Crystal, Space group, Method, Refractive index for 589 nm light polarised normal to the c axis, Index of refraction for c-polarized light (589 nm)
LaRbTeSe, R3m, r2SCAN+rVV10 shifted to the HSE06 gap, 2.61, 2.40